Computed values

RPBE ΔSCF on r2SCAN+rVV10 geometries run on bare Mo(110) surface, surface Mo atom (bonded to 10 Mo, and to N of the adsorbate; 0.1 Å above the adsorbate-free surface's top heavy atom; one of 3 alike) beside the adsorbed product of the step Hf(NMe2)4 → Hf(NMe2)3* + NMe2*, surface coverage 0.89 nm⁻² (remark: its lab check passed, but had no case like this; the product may have lower forms) finished: core-level Mo 3d5/2 binding energy (from the Fermi level, calibrated to one measured line) = 227.73 eV, core-level Mo 3d5/2 binding-energy shift (relative to the substrate's own line) = -0.17 eV